Calculated properties

According to SevenNet-0 (machine-learned potential), SnGe2Si3N8 [C2] has a shear modulus (Hill average) of 91.94 GPa, a Young's modulus (Hill average) of 239.8 GPa, a Poisson's ratio (Hill average) of 0.304, a Vickers hardness (empirical estimate) of 13.88 GPa, a longitudinal speed of sound in a polycrystal of 8.219 km/s and a transverse speed of sound in a polycrystal of 4.359 km/s.
According to DFT (PBEsol), corundum V2O3 [R-3c] (remark: doubtful) has a density of states within about 0.2 eV of the Fermi level of 0.304 states/eV per atom and a spin polarisation near the Fermi level of 18.85 %.
According to MEAM (force field), MnNi4 [I4/mmm] (remark: without LO-TO splitting) has a highest zone-center phonon of 303 cm-1.
At the DFT-LDA level, Nb4SiCN2 [C2/m] shows a formation energy of -0.97 eV/atom.